Simulation summary

ordered Mg0.2Zn0.8O [I-4m2]
functional: GGA-PBEsol
E_form: -1.7 eV/atom

Ti2NbAlC2 [P3m1]
functional: r²SCAN
E_form: -0.9 eV/atom

ZnSnO3 [C2/m]
functional: MACE-MPA-0 (machine-learned potential)
E_form: -1.7 eV/atom

TiFeRuO5 [P-1]
functional: PBE+U
E_form: -2.1 eV/atom

ZrCoP [F-43m]
functional: LDA
E_form: -1.1 eV/atom

TiWIr2 [P4/mmm]
functional: MACE-MPA-0 (machine-learned potential)
E_form: -0.5 eV/atom

NaTlZn2F6 [Pmm2]
functional: SCAN
remark: doubtful: it includes the strain energy of another functional's geometry
E_form: -2.5 eV/atom

AgMg2InSe4 [Cm]
functional: MACE-MPA-0 (machine-learned potential)
E_form: -0.8 eV/atom